DFT results

tetragonal Sr3Sc2O5S (P4/mmm), +2.25% biaxial strain in the (001) plane, other dimensions held / r2SCAN / E_strained − E_unstrained 13.88 meV atom⁻¹ / mean in-plane stress σ∥ (positive = tensile) 5.769 GPa
tetragonal Mg2WPt3 (P4/mmm) / WC / volume 15.4 Å^3/atom
tetragonal BeZn3O4 (I-42m), at 2.5 GPa / r2SCAN+D3(BJ)-ATM / volume 10.1 Å^3/atom
tetragonal Pd5AgSi (P4/mmm) / r2SCAN / 300 K lattice-scattering resistivity in the basal plane 4.868 uOhm cm / phonon contribution to the c-axis resistivity at 300 K 8.090 uOhm cm / λep 0.144 / conduction-electron mean free path at 300 K 24.63 nm
monoclinic Zr4CB3 (P2/m) / PBEsol / ΘD (elastic) 570.8 K
BeZnS2 (Pmc21) / PET-MAD-S 1.6 (machine-learned potential) (remark: without LO-TO splitting) / top zone-centre optical mode 587 cm⁻¹
monoclinic VZr2Se2S4 (C2/m) / HSE12s (remark: doubtful) / calculated bandgap energy 0.29 eV
monoclinic Ba6Se3TeS2 (C2/m), -1% biaxial strain in the (001) plane / r2SCAN / calculated bandgap energy 2.19 eV
tetragonal Cu5SbTe2 (I4/mmm) / r2SCAN+rVV10 / second-order elastic constant C33 48.37 GPa / second-order elastic constant C44 22.71 GPa / Poisson's ratio from the Hill-averaged bulk and shear moduli 0.295
InGaAl2P2Sb2 (P2), +2.4% biaxial strain in the (001) plane / PET-OMat-S (machine-learned potential) (remark: without LO-TO splitting) / top zone-centre optical mode 353 cm⁻¹
cubic LiScC (F-43m) / PBEsol / bulk elastic modulus 112 GPa
cubic OsPdAs (F-43m) / HSE06 / ΔEf 0.04 eV/atom
Li2ReBr6 (R-3) / BEEF-vdW (remark: not the ground state) / magnetization M 0.33 μB/atom
orthorhombic Sr2IrPtN2 (Pmmm) / MACE-MPA-0 (machine-learned potential) (remark: without LO-TO splitting) / top zone-centre optical mode 749 cm⁻¹
monoclinic Ga3AlNAs3 (Pm), +1% biaxial strain in the (001) plane, other dimensions held / MACE-MPA-0+D3(BJ) (machine-learned potential) / E_strained − E_unstrained 2.067 meV atom⁻¹ / mean in-plane stress σ∥ (positive = tensile) 1.692 GPa
Li6H5F (C2/m) / PET-OMAD-S (machine-learned potential) / GH 44.04 GPa / Hill-averaged Young's modulus 101.2 GPa / ω_max(Γ) of the simulation cell 1045 cm⁻¹ / E_mix (ref. LiF and LiH, both Fm-3m) 12.48 meV atom⁻¹ / Poisson's ratio from the Hill-averaged bulk and shear moduli 0.149 / aggregate compressional wave velocity VP 9.645 km s⁻¹
Cd2GeS4 (I-4) / HSE06 / lowest optical-branch frequency at the BZ center (negative for an imaginary mode) 66.06 cm⁻¹
InGaAl4P6 (P3m1), -1% biaxial strain in the (0001) plane / SevenNet-l3i5+D3(BJ) (machine-learned potential) / E_strained − E_unstrained 2.287 meV atom⁻¹ / mean in-plane stress σ∥ (positive = tensile) -1.781 GPa
monoclinic ScSbSe3 (P21/m) / PBEsol / theoretical density 5.057 g/cm³ / mean NN distance 2.677 Å / a-axis length 6.603 Å / unit-cell parameter b 3.898 Å / c 10.58 Å / conventional unit cell angle β 103.3 deg
cubic CrMnCoSi (F-43m) / WC (remark: doubtful: it includes the strain energy of another functional's geometry) / ΔEf -0.34 eV/atom
trigonal ZrPtSSe3 (P3m1), +0.75% biaxial strain in the (0001) plane / rVV10 (remark: without LO-TO splitting) / top zone-centre optical mode 288 cm⁻¹
orthorhombic NbP2 (Immm) / HSEsol / density of states N(E) averaged over approximately EF ± 0.2 eV 0.075 states/eV per atom
cubic Hf2WPt (Fm-3m) / rMS-RPBEl / ΔEf -0.52 eV/atom
tetragonal BeAg2GeS4 (I-42m), on the lattice of BeAg2SnS4 / LDA / lowest optical-branch frequency at the BZ center (negative for an imaginary mode) 58.55 cm⁻¹
tetragonal Pd2Al (I4/mmm) / LDA (remark: doubtful) / Fermi-surface average of vF 7.635 10⁵ m/s
rhombohedral SrPtZn2 (R3m) / PBEsol (remark: doubtful) / c-axis unscreened plasma energy 3.473 eV / ρλ product along [001] 21.67 10⁻¹⁶ Ω m²
tetragonal RbMgH2F (P4/mmm) / HSE06 / calculated bandgap energy 3.78 eV
monoclinic Ag2InAlS2Se2 (C2) / M06-2X / calculated Eg (direct) 4.549 eV
GeSi5C6 (P-4m2) / PBEsol / calculated bandgap energy 1.26 eV
orthorhombic Ga2S2Se (Imm2) / PBEsol / ΔEf -0.63 eV/atom
HBr phase III, at 0.5 GPa / rVV10 / calculated bandgap energy 4.16 eV
monoclinic Mg3ZnSi4O12 (C2) / HSE12s (remark: doubtful: it includes the strain energy of another functional's geometry) / E_mix (ref. ZnSiO3 and MgSiO3, both Ibam) -1.670 meV atom⁻¹